DFT results

According to HSE06 hybrid DFT, SrCa2Mg6N6 (P-3m1) has a computed smallest direct band-gap energy E_g,dir of 3.10 eV.
According to r2SCAN meta-GGA, Re₂Nb₃ (P4/mmm) has a width of the transparency window above the lowest plasmon of 0.00 eV, a hyperbolic bandwidth of 0.00 eV, a L* value of 80, a minimum ħω_p over polarizations of 4.34 eV and a −ε_1/ε_2 at 633 nm of 0.00.
At the time-dependent LDA level, AlLiCl₄ (P2/c) shows a position of the main maximum of −Im(1/ε) in TD-DFT of 21.5 eV.
According to r2SCAN meta-GGA, Ga₂NiLu (Cmcm) has an integrated solar absorptance A_sol of an optically flat surface of 44 %, a −ε_1/ε_2 at 633 nm of 0.12, a reflectivity at 633 nm of 60 %, a light transmittance τ_v of a layer of thickness 10 nm under daylight illumination of 24 %, a ΔR between polarizations at 633 nm of 7 points and a median-to-maximum ratio of the plasma frequencies along the three principal axes of 0.79.